HSEsol predicts that ordered InI₀.₂₅Br₀.₇₅ (Pmm2) has a magnetic moment per atom of 0.00 μ_B/atom.
r²SCAN gives NiO₂Pt (R3̄m) a cell volume per atom of 10.6 Å3/atom.
PBE gives scandium monoboride (ScB) (R3̄m) a mass per unit volume of 3.36 g/cm3, a cohesion energy of 5.80 eV per atom and a DOS at E_F of 0.69 per eV per atom.
PBE predicts that F₇Gd₂Na (P1̄) has a cell volume per atom of 13.6 Å3/atom.
PBE gives ScMgRuRh (F-43m) a magnetic moment per atom of 0.00 μ_B/atom.
PBE predicts that COV₂ (R3̄m) has a bulk modulus K of 251 GPa.
r²SCAN+rVV10 predicts that PbBiO2Cl (P4/mmm) has a magnetic moment per atom of 0.00 μ_B/atom.
r²SCAN predicts that Be₄MoTa (P3̄m1) has a heat of formation of -0.28 eV per atom.
PBE gives Ga₆Pd₇U₄ (Im3̄m) a largest site-resolved magnetic moment of 2.23 μ_B, a net magnetization of 0.00 T, an absolute spin polarisation at the Fermi level of 0.0 % and an E(lowest non-FM order) − E(FM) of -9 meV per magnetic atom.
r²SCAN+U+V (U and V by linear response) predicts that Cl₄FeLi (Fdd2) (element: Fe) has a maximum atomic moment m_max within r²SCAN+U+V of 4.09 μ_B.
r²SCAN predicts that FeMnZr (P3̄m1) has a mass per unit volume of 7.21 g/cm3, a ΔE vs. competing phases of 23 meV per atom, a cohesion energy of 4.69 eV per atom and a DOS at E_F of 0.48 per eV per atom.
r²SCAN predicts that CaEu2BN3 (P4/mmm) has a mass per unit volume of 6.07 g/cm3, a ΔE vs. competing phases of 15 meV per atom, a cohesion energy of 5.10 eV per atom and a DOS at E_F of 0.16 per eV per atom.